Calculated properties

When a (110)-oriented monoclinic TiRuO3 surface (P2_1/m, no. 11) (slab thickness = 10.8 Å) is calculated with SOGGA (remark: doubtful: it includes the strain energy of another functional's geometry), the surface energy γ is 1.11 J m⁻².
We ran r2SCAN on the point defect Ga_{Si} in tetragonal CaAlSi (I4_1md, no. 109) (1 out of 10) and found that its substitution energy E_sub is 0.02 eV.
We ran PBEsol on a (11-20)-oriented trigonal Rb2LiCoCl6 surface (P-3m1, no. 164) (slab thickness = 10.3 Å) and found that its EA is 4.99 eV.
We ran HSE06 on the point defect Hg_{Al} in trigonal BaLaAl2Ge2 (P-3m1, no. 164) (1 out of 8) and found that its mean density of states in a window of roughly ±0.4 eV centred on EF is 0.369 states/eV per atom.
When the point defect V_{S}^× (site 1 of 2) in triclinic Cd2SSe (P-1, no. 2) (36-atom simulation cell, with respect to the elemental phases) is calculated with SG4 (remark: doubtful: it includes the strain energy of another functional's geometry), the formation energy E_f is 1.61 eV.
We ran r2SCAN on the point defect Ge_{Si}^× (next to 2 Ge and 2 Sn) in triclinic SnGe4Si (P1, no. 1) (24-atom simulation cell) and found that its mean radial displacement of the defect's first coordination shell (positive outward) is 0.031 angstrom and its displacement d_max of the most displaced host atom is 0.040 angstrom.
We ran HSE06 on monoclinic AgAuS2 (C2/m, no. 12) (remark: doubtful: it includes the strain energy of another functional's geometry) and found that its E_f is -0.08 eV atom⁻¹.
When a (110) film of Au2Al (about 8 Å thick) is calculated with PBEsol (remark: doubtful), the work function is 4.73 eV.
We ran HSE06 on monoclinic Y4C2Te (P2_1/m, no. 11) and found that its mean density of states in a window of roughly ±0.4 eV centred on EF is 0.395 states/eV per atom.
When the point defect V_{Al}^× (6-fold site) in hexagonal Al2O3 (P6_3/mmc, no. 194) (Al-rich limit, 40-atom supercell) is calculated with r2SCAN+D3(BJ), the formation energy E_f is 12.25 eV.
When tetragonal Ba2UCuO6 (I4/m, no. 87) is calculated with PBEsol, the net magnetic moment μ is 0.10 Bohr magnetons per atom.
When the point defect V_{Se}^× (4-fold site) in orthorhombic SnZnSe2 (Pmmn, no. 59) (32-atom simulation cell, with respect to the elemental phases) is calculated with HSE06 (remark: doubtful: it includes the strain energy of another functional's geometry), the formation energy E_f is 3.01 eV.